Simulation summary

Cl/Si₂Ge₁/CN under 1% tensile strain at a hole density of 2.45×10¹³ cm⁻² by Quantum ESPRESSO (PBE, charged gate) → Stark shift of the gap -96 meV
monoclinic SnNa₂O₂ (No. 12) by vdW-DF-cx → net magnetic moment 0.0 μB/atom
HfO2: polar orthorhombic HfO2 with 1 Al and 3 H added, and 1 Hf removed, structure b2d27c by our DFT code (PBEsol) → energy from the start -0.89 eV
Si: silicon with 2 Cu and 1 H added, in charge state −1, structure 34ed9f by DFT-r2SCAN → energy from the start -0.88 eV
InP:Zn ([Zn] = 9×10¹⁴ cm⁻³, ε = +0.53%) by effective-mass theory with HSE06 parameters and dopant level, in ionisation statistics → freeze-out temperature 69.2 K
rhombohedral TiZnLa₂O₆ (No. 148), (10-14) surface plane by DFT-r2SCAN → surface energy 1.1 J/m2
0.65 µm of Al2Ga2As3Sb, doped to 1e15 cm⁻³ by VASP (mBJ) → breakdown voltage 25.6 V, log10 of the tunnelling current at breakdown -18.4 A/cm², electrons' ionisation threshold 2.75 eV, electrons' drift velocity at breakdown 0.476 10⁷ cm/s
hexagonal RhVAs (No. 189) by DFT-r2SCAN → density 8.60 g/cm³, energy above competing phases 32 meV/atom, cohesive energy 4.91 eV/atom, states at Fermi level 0.15 per eV per atom
rhombohedral WPrN₃ (No. 161) by DFT-r2SCAN (remark: 4f levels left out) → calculated band gap 1.6 eV
orthorhombic Ag₃I₂Cl (No. 63) by r2SCAN+rVV10 → volume 26 Å³/atom
orthorhombic Pb₂OSe (No. 62) by DFT-r2SCAN → calculated band gap 1.1 eV
BeGa2Te4 (I-4), (102) surface, against: TiO2 by band alignment (HSE06, as a correction to r2SCAN+rVV10) → barrier for electrons from rutile TiO2 by HSE06 0.92 eV, barrier for holes from rutile TiO2 by HSE06 -2.73 eV, limiting barrier from rutile TiO2 by HSE06 -2.73 eV
tetragonal Rh₂Mg₂U (No. 139) by DFT-r2SCAN → largest atomic moment 1.90 μB, magnetisation 0.27 T, size of the spin polarisation at Fermi level 13 %, lead of parallel spins over the best other order 27 meV per magnetic atom
Al PKA in GaAs (ε = +1.5%) by VASP (LDA) → displacement threshold 7.46 eV, least electron energy that displaces 84.7 keV, energy of the Frenkel pair 4.06 eV, barrier against return 0.405 eV
monoclinic BaBr₂·2H₂O (No. 15) by DFT-r2SCAN → electronic permittivity by r2SCAN 3.01
Zr3Sn8O22 (P-1) by DFT-r2SCAN → formation energy -2.3 eV/atom
hexagonal Pd₂IrSc₃Gd₃ (No. 189) by DFT-PBE → net magnetic moment 2.6 μB/atom
orthorhombic Tc₂LaB₂ (No. 70) by DFT-r2SCAN → formation energy -0.3 eV/atom
rhombohedral HfCeN₂ (No. 166) by DFT-r2SCAN → volume 13 Å³/atom
GaSb, doped with 10^18.82 cm⁻³ Zn, grown at 400 °C with anion share 1 by VASP (PBEsol with hybrid band edges) (remark: in holes, at the solubility limit) → log10 of the doping limit per cm³ 20.21
monoclinic AlAcN₂ (No. 14) by r2SCAN+rVV10 → energy above competing phases 24 meV/atom
BeCrO4 (I-4) by DFT-HSE06 → calculated band gap 4.1 eV
trigonal Mg₂PbI₆ (No. 164) by r2SCAN+rVV10 → formation energy -0.8 eV/atom
defect complex in GaN formed by adding 2 Mg, 1 O and 2 H and removing 2 Ga and 1 N (q = −1, structure 328904) by DFT-r2SCAN → energy from the start -2.57 eV
tetragonal CsPb2Cl5 (I4/mcm), Na on Pb's site by the study of a defect (r2SCAN+rVV10, against HSE06's band edges, with one trapped carrier's self-interaction removed) → defect's formation energy in mid-gap, under the growth that favours it -0.15 eV
tetragonal AlInCdTe₄ (No. 82) by HSE06+D3 → calculated band gap 1.7 eV
TlCu4Se3 (P4/mmm), temperature: 300 by PET-MAD, anharmonic (SCPH), static frequency at 300 K, on a structure that the potential relaxed and DFT didn't → static frequency of the lowest optical mode at Γ at 300 K by SCPH in a learned potential 26 cm⁻¹
cubic YO (No. 225), (311) surface plane by r2SCAN+rVV10 → surface energy 1.1 J/m2
trigonal InSrSiH (No. 164) by DFT-HSE06 → calculated band gap 0.7 eV
orthorhombic Au₂CsGe₂ (No. 63) by DFT-PBE → net magnetic moment 0.0 μB/atom
monoclinic TaAg₃Ca₂O₆ (No. 12) by DFT-r2SCAN → formation energy -2.1 eV/atom
tetragonal ZrSBr (No. 119), spin polarization neglected by DFT-r2SCAN → volume 26 Å³/atom